Simulation summary

Q: What does DFT-LDA give for a Ge dopant on a Ga site (Ge_Ga) in Al2GaP3 (P31m, no. 157) (1 in every 6 substituted)?
A: The calculated largest eigenvalue gap in the neighborhood of the Fermi level is 1.029 eV and the calculated gap between the highest occupied and lowest unoccupied levels is 0.000 eV.

Q: What does evGW0@r2SCAN give for VNbO5 (Pnma, no. 62)?
A: The calculated largest eigenvalue gap in the neighborhood of the Fermi level is 3.760 eV and the calculated gap between the highest occupied and lowest unoccupied levels is 3.760 eV.

Q: What does B3LYP give for a vanadium dopant on a Sn site in PtSnO4 (P2/m, no. 10) (1 in every 4 substituted)?
A: The calculated largest eigenvalue gap in the neighborhood of the Fermi level is 2.095 eV, the calculated gap between the highest occupied and lowest unoccupied levels is 2.095 eV, the total magnetization of the cell is 1 μ_B and the maximum local spin moment is 0.897 μ_B.

Task: estimate the revM11 result for Pb4Sn2SeTe5 (P3m1) (remark: doubtful: the cell may not be fully relaxed).
Answer: calculated largest eigenvalue gap in the neighborhood of the Fermi level 4.529 eV and calculated gap between the highest occupied and lowest unoccupied levels 4.529 eV

Q: What does r2SCAN+rVV10 give for La2BiFeO6 (R3)?
A: The calculated largest eigenvalue gap in the neighborhood of the Fermi level is 1.901 eV and the calculated gap between the highest occupied and lowest unoccupied levels is 1.901 eV.

Task: estimate the DFT (PBEsol) result for a Pb dopant on an In site (Pb_In) (site 2 of 2) in In2Sc3YN6 (Pm, no. 6) (1 in every 4 substituted).
Answer: calculated largest eigenvalue gap in the neighborhood of the Fermi level 0.917 eV and calculated gap between the highest occupied and lowest unoccupied levels 0.000 eV

Task: estimate the r2SCAN0 result for a Rh dopant on a Be site (Rh_Be) in zinc-blende BeS (1 in every 27 substituted) (remark: doubtful).
Answer: calculated largest eigenvalue gap in the neighborhood of the Fermi level 2.820 eV
As measured, undoped BeS (F-43m) has a band gap of 5.5 eV.

Q: What does PBE0 give for neutral F at an interstitial site (F_i) in ZnCdGeO4 (Cm, no. 8) (28-atom supercell)?
A: The calculated largest eigenvalue gap in the neighborhood of the Fermi level is 2.136 eV, the calculated gap between the highest occupied and lowest unoccupied levels is 0.581 eV, the total magnetization of the cell is 1 μ_B and the maximum local spin moment is 0.219 μ_B.

Task: estimate the HSE06 hybrid DFT result for Al5In2GeSb6 (P1, no. 1) (dopants on nearby sites) (remark: doubtful).
Answer: calculated largest eigenvalue gap in the neighborhood of the Fermi level 0.960 eV and total magnetization of the cell 0.000 μ_B

Q: What does r2SCAN+D3(BJ) give for the neutral Te vacancy (V_Te) (next to 3 Cd and 1 Mg) in Cd3Mg3S4Te2 (Cm, no. 8) (36-atom supercell)?
A: The calculated largest eigenvalue gap in the neighborhood of the Fermi level is 1.515 eV and the calculated gap between the highest occupied and lowest unoccupied levels is 1.515 eV.

Q: What does revTPSS give for SiO2 (P1, no. 1)?
A: The calculated largest eigenvalue gap in the neighborhood of the Fermi level is 6.118 eV and the calculated gap between the highest occupied and lowest unoccupied levels is 6.118 eV.
Experimentally, SiO2 (hexagonal, P3121) has a band gap of 8.9 eV (direct).

Q: What does HSE06 hybrid DFT give for a Cl dopant on a Se site (Cl_Se) (site 3 of 3) in wurtzite-stannite ZnCu2SiSe4 (1 in every 16 substituted)?
A: The calculated largest eigenvalue gap in the neighborhood of the Fermi level is 1.552 eV and the calculated gap between the highest occupied and lowest unoccupied levels is 0.000 eV.
Measurements on undoped ZnCu2SiSe4 (orthorhombic, wurtzite-derived, Pmn21) find a band gap of 2.2 eV.